DFT results

When a freestanding sheet of PtHfSeSTe2 is calculated with rev-vdW-DF2 (remark: doubtful: it includes the strain energy of another functional's geometry), the mixing enthalpy ΔH_mix with respect to HfPtS2Te2 and HfPtSe2Te2 in the same 2D structure is -25.47 meV per atom.